Relaxed structures from a DFT study of these cases, among others:
- the reaction HF(g) → HF(surface, split or whole) on a rearranged form of amorphous Si3N4 with NH2 and NH, after adsorbing 0.9 HF per nm²
- the removal of one surface atom as NH3(g) on a rearranged form of amorphous Si3N4 with NH2 and NH, after adsorbing 0.9 HF per nm²
- the reaction HF(g) → HF(surface, split or whole) on a rearranged form of amorphous Si3N4 with NH2 and NH, after adsorbing 1.7 HF per nm²
- the removal of one surface atom as NH3(g) on a rearranged form of amorphous Si3N4 with NH2 and NH, after adsorbing 1.7 HF per nm²
- the reaction HF(g) → HF(surface, split or whole) on a rearranged form of amorphous Si3N4 with NH2 and NH, after adsorbing 3.4 HF per nm²
- the removal of one surface atom as NH3(g) on a rearranged form of amorphous Si3N4 with NH2 and NH, after adsorbing 3.4 HF per nm²
- the reaction HF(g) → HF(surface, split or whole) on a rearranged form of amorphous Si3N4 with NH2 and NH, after adsorbing 5.2 HF per nm²
- the removal of one surface atom as SiF4(g) on a rearranged form of amorphous Si3N4 with NH2 and NH, after adsorbing 5.2 HF per nm²

They can include metastable forms and reference structures, such as a clean host or a free molecule. Learned potentials proposed many of the starting structures, and made any amorphous part.

The surface at one coverage (FH29N46Si31), relaxed in r2SCAN+rVV10 with the first 39 atoms held:
107
Lattice="10.7284 0 0 0.5929 10.8538 0 0 0 29" pbc="T T F"
H 2.188 4.547 2
H 5.754 2.33 2.18
H 10.494 4.261 2.169
H 3.997 7.335 2.398
H 6.981 8.052 2.417
H 3.483 2.948 2.589
H 6.258 10.457 2.727
H 5.228 4.859 2.786
Si 1.007 4.577 2.898
H 1.956 8.568 3.009
H 10.335 1.802 3.179
N 3.734 6.919 3.282
Si 5.192 1.868 3.478
N 3.711 2.662 3.536
N 8.811 6.255 3.483
H 2.967 10.382 3.474
N 5.474 0.144 3.553
H 8.732 0.884 3.605
H 11.187 8.916 3.608
N 0.959 6.191 3.706
Si 7.428 7.49 3.714
N 8.138 0.096 3.828
Si 4.791 5.75 3.882
Si 2.231 7.385 3.867
N 10.335 8.554 4.019
N 1.193 3.546 4.276
Si 10.277 6.88 4.401
N 3.258 10.443 4.433
Si 10.619 2.415 4.501
N 6.178 6.616 4.522
Si 6.697 0.455 4.707
N 6.376 2.136 4.84
Si 2.889 3.427 4.774
Si 9.291 9.658 4.783
Si 8.696 4.95 4.914
N 7.897 8.588 4.904
N 9.094 3.269 4.985
N 3.942 4.813 5.137
N 2.371 7.853 5.543
Si 2.186 0.758 5.643
N 0.466 1.104 5.579
Si 3.498 9.248 5.633
Si 7.525 2.992 5.792
N 9.793 5.952 5.792
N 7.303 4.712 5.943
N 3.018 2.223 6.014
N 4.997 8.625 6.094
Si 6.687 8.969 6.116
Si 6.497 6.215 6.239
N 6.973 10.675 6.309
N 9.543 10.465 6.394
Si 3.991 4.995 6.832
Si 10.452 0.218 6.937
Si 1.96 6.893 6.949
N 3.229 10.456 6.851
N 2.29 5.171 7.068
N 8.012 2.135 7.214
N 7.118 7.66 7.178
Si 7.698 0.386 7.296
N 5.109 6.192 7.265
Si 9.999 5.718 7.471
H 5.099 0.806 7.644
N 4.624 3.649 7.632
N 0.905 9.63 7.614
Si 3.542 2.369 7.684
N 0.425 6.971 7.692
Si 4.668 7.824 7.67
H 1.897 9.626 7.752
N 10.52 4.111 7.907
Si 9.409 2.738 8.211
N 3.007 7.548 8.161
N 4.385 1.042 8.344
N 10.418 1.331 8.303
H 5.203 3.844 8.435
Si 1.485 4.311 8.37
Si 3.948 10.534 8.44
N 8.659 5.948 8.518
N 2.141 2.728 8.642
Si 8.019 7.495 8.641
Si 10.925 8.436 8.574
N 4.912 9.132 8.799
N 9.299 8.649 8.875
N 7.329 0.064 8.961
H 5.864 9.442 8.958
H 8.431 5.147 9.106
H 6.64 0.729 9.305
Si 1.119 1.504 9.317
N 2.108 0.111 9.545
N 8.59 3.223 9.652
N 1.873 5.362 9.712
Si 2.381 7.029 9.7
H 7.786 2.68 9.931
Si 8.328 9.568 9.943
N 1.162 8.207 10.023
H 2.224 10.172 9.979
N 7.284 8.177 10.054
H 9.183 3.437 10.443
H 6.332 8.109 10.379
H 1.84 4.941 10.633
N 0.515 2.122 10.819
F 3.485 7.119 10.851
H 0.65 8.156 10.894
H 10.457 1.616 11.204
H 1.224 2.206 11.537
N 8.806 10.133 11.464
H 8.468 0.236 11.636
H 8.766 9.573 12.297

The surface at one coverage (FH29N46Si31), relaxed in r2SCAN+rVV10 with the first 39 atoms held:
107
Lattice="10.7284 0 0 0.5929 10.8538 0 0 0 28" pbc="T T F"
H 2.188 4.547 2
H 5.754 2.33 2.18
H 10.494 4.261 2.169
H 3.997 7.335 2.398
H 6.981 8.052 2.418
H 3.483 2.948 2.589
H 6.258 10.457 2.727
H 5.228 4.859 2.786
Si 1.007 4.577 2.898
H 1.956 8.568 3.009
H 10.335 1.802 3.178
N 3.734 6.919 3.282
Si 5.192 1.868 3.478
N 3.711 2.662 3.536
N 8.811 6.255 3.483
H 2.967 10.382 3.474
N 5.474 0.144 3.553
H 8.732 0.884 3.605
H 11.187 8.916 3.608
N 0.959 6.191 3.706
Si 7.428 7.49 3.714
N 8.138 0.096 3.828
Si 4.791 5.75 3.882
Si 2.231 7.385 3.867
N 10.335 8.554 4.019
N 1.193 3.546 4.276
Si 10.277 6.88 4.401
N 3.258 10.443 4.433
Si 10.619 2.415 4.501
N 6.178 6.616 4.522
Si 6.697 0.455 4.707
N 6.376 2.136 4.84
Si 2.889 3.427 4.774
Si 9.291 9.658 4.783
Si 8.696 4.95 4.914
N 7.897 8.588 4.904
N 9.094 3.269 4.985
N 3.942 4.813 5.137
N 2.371 7.853 5.543
Si 2.114 0.76 5.612
N 0.425 1.137 5.56
Si 3.464 9.274 5.657
Si 7.45 3.068 5.774
N 9.857 5.927 5.792
N 7.282 4.766 5.888
N 3.009 2.196 6.002
Si 6.494 6.258 6.219
N 5.024 8.794 6.205
Si 6.751 8.972 6.152
N 7.085 10.654 6.295
N 9.89 9.95 6.407
Si 3.96 5.08 6.843
N 2.977 10.468 6.823
Si 10.367 0.346 6.945
Si 1.937 7.182 7.144
N 7.209 7.603 7.122
N 5.066 6.28 7.205
N 7.252 2.403 7.314
N 2.393 5.473 7.409
H 10.413 2.575 7.548
Si 10.134 5.891 7.474
Si 6.398 0.909 7.603
Si 3.687 2.285 7.613
Si 4.63 7.876 7.619
N 4.568 3.727 7.654
H 5.577 3.671 7.744
N 11.024 7.391 7.654
N 9.907 1.733 7.815
Si 10.253 8.962 7.86
N 2.991 8.158 8.121
N 4.796 1.054 8.207
N 10.852 4.473 8.163
Si 2.498 9.866 8.341
N 0.793 10.078 8.257
N 8.737 5.927 8.445
Si 8.418 1.996 8.539
Si 1.75 4.326 8.617
N 2.346 2.651 8.686
Si 7.895 7.369 8.699
H 10.198 4.074 8.835
N 7.535 0.58 8.861
F 5.344 8.543 8.87
N 8.847 8.8 8.952
H 8.781 5.296 9.235
N 3.293 10.746 9.599
Si 4.441 0.343 9.77
N 8.656 3.094 9.849
Si 8.091 10.109 9.899
Si 2.322 1.568 10.067
H 6.662 6.037 10.128
N 7.026 6.981 10.139
N 1.929 4.85 10.258
H 7.842 3.352 10.391
N 6.383 10.253 10.364
H 9.381 2.747 10.474
H 1.582 5.78 10.459
H 6.293 7.591 10.46
H 2.855 4.76 10.657
N 3.883 1.571 10.857
N 0.915 1.875 10.995
H 4.418 2.402 11.06
H 6.124 9.721 11.188
H 0.872 2.854 11.267
H 9.869 9.738 11.426
N 8.951 10.143 11.358
H 0.794 1.289 11.809
H 8.728 10.764 12.116

The surface at one coverage (F2H30N46Si31), relaxed in r2SCAN+rVV10 with the first 39 atoms held:
109
Lattice="10.7284 0 0 0.5929 10.8538 0 0 0 29" pbc="T T F"
H 2.188 4.547 2
H 5.754 2.33 2.18
H 10.494 4.261 2.169
H 3.997 7.335 2.398
H 6.981 8.052 2.417
H 3.483 2.948 2.589
H 6.258 10.457 2.727
H 5.228 4.859 2.786
Si 1.007 4.577 2.898
H 1.956 8.568 3.009
H 10.335 1.802 3.179
N 3.734 6.919 3.282
Si 5.192 1.868 3.478
N 3.711 2.662 3.536
N 8.811 6.255 3.483
H 2.967 10.382 3.474
N 5.474 0.144 3.553
H 8.732 0.884 3.605
H 11.187 8.916 3.608
N 0.959 6.191 3.706
Si 7.428 7.49 3.714
N 8.138 0.096 3.828
Si 4.791 5.75 3.882
Si 2.231 7.385 3.867
N 10.335 8.554 4.019
N 1.193 3.546 4.276
Si 10.277 6.88 4.401
N 3.258 10.443 4.433
Si 10.619 2.415 4.501
N 6.178 6.616 4.522
Si 6.697 0.455 4.707
N 6.376 2.136 4.84
Si 2.889 3.427 4.774
Si 9.291 9.658 4.783
Si 8.696 4.95 4.914
N 7.897 8.588 4.904
N 9.094 3.269 4.985
N 3.942 4.813 5.137
N 2.371 7.853 5.543
Si 2.052 0.785 5.55
N 0.386 1.11 5.5
Si 3.406 9.256 5.655
Si 7.564 2.968 5.799
N 9.831 5.944 5.773
N 7.288 4.699 5.936
N 2.996 2.172 5.973
Si 6.733 8.992 6.149
Si 6.488 6.211 6.228
N 4.983 8.88 6.25
N 7.141 10.668 6.32
N 9.734 10.281 6.406
N 2.551 10.385 6.768
Si 4.037 5.01 6.856
Si 11.288 10.834 6.979
Si 2.01 6.984 7.122
N 8.199 2.056 7.155
N 5.074 6.286 7.244
N 7.152 7.627 7.159
Si 7.916 0.318 7.268
H 5.248 0.602 7.447
N 2.43 5.288 7.364
Si 10.107 5.606 7.407
N 4.71 3.6 7.528
Si 3.655 2.265 7.579
N 10.673 3.99 7.704
Si 4.767 7.954 7.75
N 0.438 6.902 7.825
N 4.508 0.894 8.094
Si 9.646 2.603 8.11
N 3.053 7.996 8.103
N 10.71 1.236 8.234
N 0.727 9.524 8.245
H 5.294 3.738 8.343
Si 2.384 9.572 8.326
Si 1.533 4.161 8.418
N 8.724 5.748 8.386
N 2.341 2.627 8.645
Si 7.95 7.216 8.627
N 7.596 0.072 8.936
Si 10.742 8.158 8.934
H 8.494 4.949 8.976
N 5.291 9.057 9.012
N 9.055 8.368 9.222
H 7.152 0.914 9.291
Si 1.382 1.331 9.314
Si 4.701 10.652 9.315
N 2.971 10.713 9.45
N 8.985 3.079 9.638
F 6.853 6.881 9.756
H 5.894 8.766 9.783
N 1.302 4.685 10.046
Si 8.622 9.778 10.132
H 8.518 2.369 10.187
H 9.647 3.568 10.231
H 0.872 5.589 10.232
H 1.743 7.574 10.422
N 0.741 7.724 10.448
H 2.111 4.577 10.644
F 4.704 0.282 10.72
H 9.96 0.252 10.855
N 0.889 1.612 10.937
N 9.824 10.453 11.123
H 0.689 2.575 11.179
H 0.525 8.363 11.204
N 7.35 9.257 11.163
H 1.524 1.214 11.616
H 7.401 8.33 11.556
H 6.896 9.903 11.789
H 9.832 10.265 12.112

The surface at one coverage (F2H30N46Si31), relaxed in r2SCAN+rVV10 with the first 39 atoms held:
109
Lattice="10.7284 0 0 0.5929 10.8538 0 0 0 28" pbc="T T F"
H 2.188 4.547 2
H 5.754 2.33 2.18
H 10.494 4.261 2.169
H 3.997 7.335 2.398
H 6.981 8.052 2.418
H 3.483 2.948 2.589
H 6.258 10.457 2.727
H 5.228 4.859 2.786
Si 1.007 4.577 2.898
H 1.956 8.568 3.009
H 10.335 1.802 3.178
N 3.734 6.919 3.282
Si 5.192 1.868 3.478
N 3.711 2.662 3.536
N 8.811 6.255 3.483
H 2.967 10.382 3.474
N 5.474 0.144 3.553
H 8.732 0.884 3.605
H 11.187 8.916 3.608
N 0.959 6.191 3.706
Si 7.428 7.49 3.714
N 8.138 0.096 3.828
Si 4.791 5.75 3.882
Si 2.231 7.385 3.867
N 10.335 8.554 4.019
N 1.193 3.546 4.276
Si 10.277 6.88 4.401
N 3.258 10.443 4.433
Si 10.619 2.415 4.501
N 6.178 6.616 4.522
Si 6.697 0.455 4.707
N 6.376 2.136 4.84
Si 2.889 3.427 4.774
Si 9.291 9.658 4.783
Si 8.696 4.95 4.914
N 7.897 8.588 4.904
N 9.094 3.269 4.985
N 3.942 4.813 5.137
N 2.371 7.853 5.543
Si 2.115 0.754 5.618
N 0.411 1.145 5.596
Si 3.494 9.255 5.64
Si 7.445 3.046 5.809
N 9.828 5.951 5.772
N 7.287 4.749 5.917
N 3.008 2.196 5.99
Si 6.761 8.96 6.149
Si 6.506 6.257 6.232
N 5.046 8.771 6.165
N 7.095 10.632 6.301
N 9.883 9.945 6.394
N 3.034 10.461 6.816
Si 10.332 0.352 6.948
Si 4.029 5.108 6.853
Si 2.029 7.157 7.147
N 7.25 7.602 7.123
N 7.331 2.244 7.31
N 5.107 6.331 7.274
Si 10.188 5.822 7.418
N 4.683 3.685 7.512
N 2.491 5.495 7.464
Si 6.392 0.823 7.644
Si 3.715 2.296 7.575
N 11.105 7.315 7.61
Si 4.734 8.004 7.708
H 10.391 3.502 7.807
Si 10.352 8.876 7.756
N 10.934 4.363 7.886
N 9.891 1.645 8.022
N 3.037 8.179 8.137
N 4.762 1.039 8.192
H 5.401 3.804 8.211
N 0.81 10.048 8.177
Si 2.477 9.855 8.296
N 8.815 5.881 8.416
Si 1.745 4.313 8.572
Si 8.349 1.913 8.652
N 2.407 2.669 8.663
Si 7.983 7.328 8.657
H 10.565 1.647 8.796
N 9.043 8.693 8.906
N 5.452 9.101 8.885
N 7.401 0.485 9.037
H 8.76 5.157 9.121
Si 4.893 10.666 9.313
N 3.202 10.817 9.557
H 5.795 8.563 9.687
N 8.463 3.045 9.934
Si 8.643 10.026 9.906
Si 2.223 1.624 10.038
N 6.962 7.047 10.02
H 9.402 3.294 10.217
N 1.747 4.83 10.209
H 6.735 6.081 10.207
H 1.516 5.792 10.414
F 10.024 10.555 10.55
F 4.986 0.093 10.737
N 0.664 1.668 10.706
H 7.882 2.895 10.746
H 2.469 4.483 10.826
H 0.119 0.838 10.87
H 4.227 2.502 10.907
H 7.171 7.572 10.861
N 3.298 2.264 11.227
N 7.792 9.509 11.303
H 0.472 2.406 11.366
H 7.009 10.06 11.614
H 3.388 1.737 12.086
H 8.394 9.271 12.079

The surface at one coverage (F4H32N46Si31), relaxed in r2SCAN+rVV10 with the first 39 atoms held:
113
Lattice="10.7284 0 0 0.5929 10.8538 0 0 0 29" pbc="T T F"
H 2.188 4.547 2
H 5.754 2.33 2.18
H 10.494 4.261 2.169
H 3.997 7.335 2.398
H 6.981 8.052 2.417
H 3.483 2.948 2.589
H 6.258 10.457 2.727
H 5.228 4.859 2.786
Si 1.007 4.577 2.898
H 1.956 8.568 3.009
H 10.335 1.802 3.179
N 3.734 6.919 3.282
Si 5.192 1.868 3.478
N 3.711 2.662 3.536
N 8.811 6.255 3.483
H 2.967 10.382 3.474
N 5.474 0.144 3.553
H 8.732 0.884 3.605
H 11.187 8.916 3.608
N 0.959 6.191 3.706
Si 7.428 7.49 3.714
N 8.138 0.096 3.828
Si 4.791 5.75 3.882
Si 2.231 7.385 3.867
N 10.335 8.554 4.019
N 1.193 3.546 4.276
Si 10.277 6.88 4.401
N 3.258 10.443 4.433
Si 10.619 2.415 4.501
N 6.178 6.616 4.522
Si 6.697 0.455 4.707
N 6.376 2.136 4.84
Si 2.889 3.427 4.774
Si 9.291 9.658 4.783
Si 8.696 4.95 4.914
N 7.897 8.588 4.904
N 9.094 3.269 4.985
N 3.942 4.813 5.137
N 2.371 7.853 5.543
Si 2.057 0.782 5.516
N 0.392 1.176 5.469
Si 7.571 2.954 5.801
N 9.861 5.932 5.771
Si 3.309 9.302 5.753
N 2.967 2.183 5.968
N 7.297 4.69 5.951
Si 6.493 6.208 6.222
Si 6.715 8.958 6.16
N 4.944 8.915 6.269
N 7.205 10.623 6.307
N 9.866 10.216 6.466
N 2.366 10.418 6.74
Si 0.098 0.11 6.829
Si 4.041 5.03 6.845
H 0.506 3.603 6.944
N 8.191 1.98 7.13
N 7.192 7.58 7.137
N 5.075 6.304 7.228
Si 1.998 7.005 7.191
Si 7.97 0.245 7.267
H 5.255 0.549 7.314
Si 10.109 5.581 7.404
Si 3.684 2.246 7.536
N 4.721 3.6 7.487
N 2.456 5.289 7.461
N 10.508 3.89 7.595
Si 4.712 7.976 7.74
N 0.41 6.908 7.882
N 4.533 0.862 7.969
Si 9.588 2.502 8.119
N 10.719 1.151 8.231
N 3.032 7.966 8.176
H 5.278 3.727 8.322
N 8.778 5.738 8.446
N 2.444 2.595 8.701
Si 7.832 7.133 8.693
N 7.581 0.04 8.927
N 5.337 9.077 8.948
Si 2.282 4.309 8.962
H 8.509 4.897 8.959
H 6.984 0.81 9.213
Si 10.574 7.834 9.217
Si 4.745 10.673 9.237
Si 1.432 1.279 9.284
N 8.93 8.313 9.293
N 0.829 9.204 9.258
Si 2.522 9.054 9.452
N 3.038 10.711 9.482
N 8.891 3.003 9.617
H 5.984 5.997 9.713
F 3.576 4.781 9.83
H 10.877 4.878 9.846
H 5.628 8.613 9.804
N 6.643 6.745 9.871
H 11.176 9.877 9.92
H 8.174 2.399 9.992
N 1.073 4.606 10.133
Si 8.512 9.749 10.129
H 9.534 3.225 10.365
F 4.86 0.345 10.572
F 10.776 7.024 10.599
H 1.366 5.261 10.846
H 6.895 6.818 10.845
N 0.833 1.591 10.882
H 3.195 7.321 10.942
N 3.094 8.323 10.889
H 9.617 0.368 11.051
H 0.735 2.586 11.069
F 7.283 9.337 11.063
N 9.637 10.4 11.216
H 1.47 1.217 11.576
H 2.931 8.734 11.794
H 9.764 10.029 12.143

The surface at one coverage (F4H32N46Si31), relaxed in r2SCAN+rVV10 with the first 39 atoms held:
113
Lattice="10.7284 0 0 0.5929 10.8538 0 0 0 29" pbc="T T F"
H 2.188 4.547 2
H 5.754 2.33 2.18
H 10.494 4.261 2.169
H 3.997 7.335 2.398
H 6.981 8.052 2.417
H 3.483 2.948 2.589
H 6.258 10.457 2.727
H 5.228 4.859 2.786
Si 1.007 4.577 2.898
H 1.956 8.568 3.009
H 10.335 1.802 3.179
N 3.734 6.919 3.282
Si 5.192 1.868 3.478
N 3.711 2.662 3.536
N 8.811 6.255 3.483
H 2.967 10.382 3.474
N 5.474 0.144 3.553
H 8.732 0.884 3.605
H 11.187 8.916 3.608
N 0.959 6.191 3.706
Si 7.428 7.49 3.714
N 8.138 0.096 3.828
Si 4.791 5.75 3.882
Si 2.231 7.385 3.867
N 10.335 8.554 4.019
N 1.193 3.546 4.276
Si 10.277 6.88 4.401
N 3.258 10.443 4.433
Si 10.619 2.415 4.501
N 6.178 6.616 4.522
Si 6.697 0.455 4.707
N 6.376 2.136 4.84
Si 2.889 3.427 4.774
Si 9.291 9.658 4.783
Si 8.696 4.95 4.914
N 7.897 8.588 4.904
N 9.094 3.269 4.985
N 3.942 4.813 5.137
N 2.371 7.853 5.543
Si 2.108 0.76 5.613
N 0.408 1.081 5.564
Si 3.474 9.258 5.649
Si 7.54 2.985 5.783
N 9.829 5.945 5.776
N 7.292 4.704 5.929
N 2.999 2.193 5.99
Si 6.744 8.975 6.141
Si 6.498 6.207 6.224
N 5.03 8.771 6.196
N 7.028 10.677 6.298
N 9.583 10.376 6.412
Si 4.005 4.996 6.85
N 2.975 10.448 6.838
Si 10.483 0.117 6.983
Si 1.999 7.025 7.119
N 7.175 7.609 7.144
N 8.103 2.111 7.168
N 5.085 6.23 7.238
Si 7.749 0.383 7.271
N 2.396 5.316 7.337
Si 10.082 5.658 7.426
H 5.046 0.478 7.59
Si 3.614 2.269 7.633
N 4.65 3.609 7.565
Si 4.742 7.861 7.659
N 10.606 4.03 7.769
N 0.42 6.961 7.804
N 0.794 9.559 7.917
N 3.076 8.029 8.107
Si 9.504 2.686 8.157
Si 2.447 9.661 8.248
N 4.547 1.015 8.298
N 10.523 1.28 8.303
H 5.278 3.744 8.346
Si 1.495 4.208 8.411
N 8.722 5.809 8.42
N 2.237 2.643 8.623
Si 7.955 7.277 8.639
Si 10.728 8.307 8.805
N 7.38 0.102 8.904
H 4.061 0.375 8.908
F 5.402 8.704 8.86
H 8.508 5.019 9.031
H 6.601 0.708 9.167
N 9.046 8.493 9.153
Si 1.22 1.436 9.345
N 8.749 3.156 9.634
N 2.618 10.738 9.591
F 6.916 6.985 9.823
H 8.051 2.517 9.991
N 1.367 4.824 10.024
Si 8.49 9.861 10.094
H 0.878 5.705 10.162
H 1.775 7.721 10.273
N 0.797 7.982 10.3
H 9.371 3.433 10.382
H 9.717 0.396 10.491
H 2.248 4.877 10.522
N 0.924 2.003 10.928
H 0.944 3.015 11.03
H 6.558 8.795 10.982
N 9.721 10.613 11.006
H 0.632 8.581 11.094
F 3.721 8.872 11.12
N 7.213 9.536 11.192
Si 3.189 10.372 11.165
H 4.797 0.117 11.627
H 0.304 1.559 11.586
N 3.848 0.429 11.813
H 3.776 1.433 11.85
H 10.195 10.223 11.804
H 7.46 9.507 12.17
F 1.947 10.307 12.169

The surface at one coverage (F4H32N46Si31), relaxed in r2SCAN+rVV10 with the first 39 atoms held:
113
Lattice="10.7284 0 0 0.5929 10.8538 0 0 0 28" pbc="T T F"
H 2.188 4.547 2
H 5.754 2.33 2.18
H 10.494 4.261 2.169
H 3.997 7.335 2.398
H 6.981 8.052 2.418
H 3.483 2.948 2.589
H 6.258 10.457 2.727
H 5.228 4.859 2.786
Si 1.007 4.577 2.898
H 1.956 8.568 3.009
H 10.335 1.802 3.178
N 3.734 6.919 3.282
Si 5.192 1.868 3.478
N 3.711 2.662 3.536
N 8.811 6.255 3.483
H 2.967 10.382 3.474
N 5.474 0.144 3.553
H 8.732 0.884 3.605
H 11.187 8.916 3.608
N 0.959 6.191 3.706
Si 7.428 7.49 3.714
N 8.138 0.096 3.828
Si 4.791 5.75 3.882
Si 2.231 7.385 3.867
N 10.335 8.554 4.019
N 1.193 3.546 4.276
Si 10.277 6.88 4.401
N 3.258 10.443 4.433
Si 10.619 2.415 4.501
N 6.178 6.616 4.522
Si 6.697 0.455 4.707
N 6.376 2.136 4.84
Si 2.889 3.427 4.774
Si 9.291 9.658 4.783
Si 8.696 4.95 4.914
N 7.897 8.588 4.904
N 9.094 3.269 4.985
N 3.942 4.813 5.137
N 2.371 7.853 5.543
Si 2.108 0.754 5.634
N 0.402 1.113 5.617
Si 3.491 9.251 5.641
Si 7.454 3.033 5.815
N 9.837 5.96 5.779
N 7.299 4.744 5.923
N 2.989 2.207 6.013
N 5.039 8.746 6.149
Si 6.743 8.96 6.136
Si 6.53 6.254 6.23
N 9.733 10.166 6.346
N 7.041 10.63 6.294
Si 4.089 5.071 6.844
N 3.031 10.455 6.837
Si 10.358 0.267 7.007
Si 2.075 7.103 7.139
N 7.26 7.617 7.128
H 9.262 9.622 7.063
N 7.389 2.197 7.305
N 5.147 6.309 7.281
N 4.81 3.646 7.423
N 2.546 5.453 7.436
Si 10.194 5.763 7.42
Si 6.384 0.813 7.643
Si 3.756 2.315 7.575
H 10.459 3.391 7.748
Si 4.776 7.984 7.702
N 10.929 4.291 7.844
N 0.465 7.148 7.762
N 9.969 1.533 8.124
N 3.087 8.125 8.116
N 4.75 1.035 8.196
H 5.462 3.775 8.185
N 0.829 9.893 8.2
Si 2.514 9.78 8.298
N 8.826 5.861 8.425
Si 1.737 4.345 8.537
Si 8.395 1.845 8.656
N 2.517 2.804 8.673
Si 7.98 7.301 8.662
Si 10.764 8.472 8.759
H 10.639 1.528 8.905
N 5.503 9.114 8.853
N 7.395 0.437 9.025
N 9.065 8.629 9.043
H 8.699 5.1 9.08
Si 4.901 10.664 9.32
H 2.752 2.634 9.645
N 3.218 10.612 9.631
H 5.819 8.585 9.671
N 8.473 2.979 9.936
N 6.922 6.991 9.989
Si 8.58 10.012 9.967
H 6.612 6.039 10.116
H 9.373 3.331 10.228
N 1.618 4.865 10.187
F 0.706 8.168 10.199
H 1.086 5.715 10.336
F 9.961 10.564 10.591
F 5.005 0.136 10.717
H 7.829 2.918 10.71
H 2.486 4.955 10.701
N 0.618 1.59 10.847
H 0.793 2.585 10.909
H 7.091 7.472 10.862
Si 1.92 0.511 11.021
H 10.413 1.322 11.103
N 7.696 9.499 11.337
F 3.053 1.552 11.501
H 6.967 10.088 11.705
H 2.227 9.187 11.847
H 8.276 9.13 12.079
N 2.2 10.147 12.147
H 1.539 10.284 12.893

The surface at one coverage (F6H34N46Si31), relaxed in r2SCAN+rVV10 with the first 39 atoms held:
117
Lattice="10.7284 0 0 0.5929 10.8538 0 0 0 29" pbc="T T F"
H 2.188 4.547 2
H 5.754 2.33 2.18
H 10.494 4.261 2.169
H 3.997 7.335 2.398
H 6.981 8.052 2.417
H 3.483 2.948 2.589
H 6.258 10.457 2.727
H 5.228 4.859 2.786
Si 1.007 4.577 2.898
H 1.956 8.568 3.009
H 10.335 1.802 3.179
N 3.734 6.919 3.282
Si 5.192 1.868 3.478
N 3.711 2.662 3.536
N 8.811 6.255 3.483
H 2.967 10.382 3.474
N 5.474 0.144 3.553
H 8.732 0.884 3.605
H 11.187 8.916 3.608
N 0.959 6.191 3.706
Si 7.428 7.49 3.714
N 8.138 0.096 3.828
Si 4.791 5.75 3.882
Si 2.231 7.385 3.867
N 10.335 8.554 4.019
N 1.193 3.546 4.276
Si 10.277 6.88 4.401
N 3.258 10.443 4.433
Si 10.619 2.415 4.501
N 6.178 6.616 4.522
Si 6.697 0.455 4.707
N 6.376 2.136 4.84
Si 2.889 3.427 4.774
Si 9.291 9.658 4.783
Si 8.696 4.95 4.914
N 7.897 8.588 4.904
N 9.094 3.269 4.985
N 3.942 4.813 5.137
N 2.371 7.853 5.543
Si 2.071 0.784 5.52
N 0.404 1.174 5.462
Si 7.562 2.963 5.787
N 9.836 5.939 5.79
Si 3.305 9.303 5.764
N 7.284 4.69 5.927
N 3.007 2.164 5.957
Si 6.468 6.194 6.222
Si 6.701 8.979 6.153
N 4.938 8.908 6.297
N 7.206 10.64 6.322
N 9.863 10.224 6.45
Si 0.092 0.119 6.807
N 2.368 10.423 6.763
Si 4.005 4.99 6.851
N 8.214 2.023 7.123
Si 1.967 6.948 7.108
N 7.158 7.599 7.138
N 2.353 5.229 7.249
N 5.058 6.262 7.231
Si 7.985 0.27 7.275
Si 10.075 5.592 7.429
H 5.184 0.528 7.489
Si 3.613 2.217 7.581
N 4.644 3.578 7.568
N 10.633 3.963 7.766
Si 4.696 7.92 7.752
N 0.406 6.904 7.89
N 4.411 0.816 8.094
Si 9.636 2.542 8.059
N 3.033 7.793 8.139
N 10.635 1.132 8.222
H 5.218 3.731 8.387
Si 1.55 4.122 8.384
N 8.666 5.703 8.391
N 2.262 2.551 8.593
Si 7.894 7.189 8.626
H 2.675 8.605 8.628
N 7.645 0.049 8.939
F 0.729 9.302 8.882
N 5.219 8.99 9.031
H 8.704 5.136 9.232
Si 10.69 7.928 9.201
H 7.326 0.932 9.329
Si 1.302 1.287 9.304
N 9.02 8.305 9.263
Si 4.612 10.588 9.335
F 8.987 2.845 9.515
N 2.943 10.824 9.67
F 6.806 6.882 9.767
H 5.705 8.618 9.837
N 1.581 4.742 9.979
Si 8.616 9.752 10.126
H 1.512 5.737 10.162
H 2.587 10.249 10.429
H 2.234 4.295 10.603
F 4.763 0.113 10.708
N 0.539 7.483 10.744
N 0.587 1.661 10.821
H 10.518 2.277 10.871
H 10.325 4.708 10.933
H 9.877 0.137 11.004
H 3.728 7.712 11.013
H 1.397 7.975 11.021
F 7.364 9.294 11.021
N 9.712 10.358 11.237
N 9.73 5.336 11.465
H 1.21 1.829 11.598
N 3.295 8.305 11.714
H 9.013 4.856 11.985
H 4.007 8.965 12.011
Si 10.444 6.752 12.059
H 9.891 9.824 12.077
H 3.085 7.717 12.515
H 8.38 7.87 12.57
N 9.31 7.688 12.913
F 0.886 6.537 13.142
H 9.374 7.785 13.912
